We ran PET-OMat-S (machine-learned potential) on tetragonal zirconia and found that its arithmetic mean of the Voigt and Reuss shear moduli is 58.32 GPa, its aggregate Young's modulus Y (VRH) is 156.9 GPa, its elastic stiffness coefficient c11 is 348.4 GPa, its elastic stiffness coefficient c12 is 207.1 GPa, its elastic stiffness coefficient c13 is 55.63 GPa and its elastic stiffness coefficient c33 is 256.0 GPa. In the lab, ZrO2 (P42/nmc) shows a Young's modulus of 207 GPa (tetragonal, ceramic). In the lab, ZrO2 (monoclinic, P21/c) shows a shear modulus of 96 GPa (polycrystal, 298 K).